Simulation summary

DFT-PBEsol run on ordered In₀.₆Al₀.₄P₀.₈Sb₀.₂ [Cm] (remark: without LO-TO splitting) finished: highest-frequency Γ mode without LO–TO splitting = 415 cm⁻¹
PET-MAD-S 1.6 (machine-learned potential) run on Zr₃CN₂ [P-3m1] (remark: without LO-TO splitting) finished: highest-frequency Γ mode without LO–TO splitting = 537 cm⁻¹